Simulation summary

4H-SiC (P63mc, no. 186), interstitial Ir atom (Ir(i)), spin-1/2 defect in the 0 charge state, near-C1 symmetry, 4H host / PBEsol on HSE06 geometries / spin population summed over all C atoms 0.55 electrons / spin population summed over all Ir atoms 0.22 electrons / spin population summed over all Si atoms 0.24 electrons